Cu$_2$VO$_3$(AsO$_4$) in Cm
functional: r2SCAN+U
magnetic moment: 0.0 μB per atom

Co3Sn2 in Pnma
functional: r2SCAN, from the optical spectrum
plasma energy of the free electrons: 3.59 eV

CsCl-type TiRu
functional: DFT-r2SCAN
bulk modulus: 230 GPa

NaCl·H$_2$O in Pmma
functional: the Bethe-Salpeter equation for an X-ray absorption spectrum (on r2SCAN's bands)
cross-section at the first peak of the Cl K edge by the Bethe-Salpeter equation: 0.22 Mb

Al$_3$BN$_4$ in Cm
functional: HSE06 with spin-orbit coupling where it matters, at 300 K
density-of-states mass of the holes in HSE06: 2.08 mₑ

Pb$_2$Mn$_2$CrO$_9$ (lead manganese chromium oxide) in P$\bar{1}$
functional: Boltzmann equation in r2SCAN+U
share of the lattice thermal conductivity that is tunnelling between modes at 300 K by the Boltzmann equation in r2SCAN+U: 26.82 %
mean width of the phonons, as a share of their frequency, in r2SCAN+U at 300 K: 5.3 %

Fe-Co compound Fe$_5$Co in Cmmm
functional: DFT-r2SCAN
largest atomic moment: 2.89 μB
magnetisation: 2.53 T
size of the spin polarisation at Fermi level: 53 %
lead of parallel spins over the best other order: 123 meV per magnetic atom

BaAl$_2$O(BO$_3$)$_2$ in R32, gap: HSE06, wavelength: 420, thickness: 500
functional: r2SCAN with independent particles and HSE06's gap, at long wavelengths
long-wave refractive index by independent particles: 1.539
long-wave birefringence by independent particles: 0.039